We ran r2SCAN on Co9S8 [Fm-3m] and found that its ρ_calc is 5.70 g/cc, its energy relative to the most stable decomposition products is 51 meV/atom, its crystal binding energy relative to isolated atoms is 4.32 eV per atom and its DOS at the Fermi level is 0.30 per eV per atom. Experimentally, it has a density of 5.34 g/cm³ (pentlandite, X-ray cell) and a cohesive energy of 4.23 eV per atom.